| crystal | symmetry | functional | result | measured |
|---|---|---|---|---|
| lammerite-beta (Cu3(AsO4)2) | P21/c | r²SCAN | energy above the hull (EAH) 6 meV per atom; energy of cohesion 4.16 eV atom⁻¹; calculated density 5.03 g/cm^3 | Cu3(AsO4)2 (synthetic monoclinic P21/c): density = 5.032 g/cm³ (X-ray density from cell) |
| intermetallic PtCu2Ga2 | C2/m | r²SCAN | calculated bandgap 0.00 eV | - |